Computed values

Q: What does PBEsol give for Ni<sub>4</sub>GeSi [Pmc2<sub>1</sub>] (under biaxial strain of -1.6% in the (100) plane)?
A: The volume is 10.9 Å³ per atom.

Task: estimate the rigid-ion Morse (force field) result for SnGeSi<sub>2</sub>O<sub>8</sub> [Cmm2] (remark: without LO-TO splitting).
Answer: highest zone-center phonon frequency 985 cm⁻¹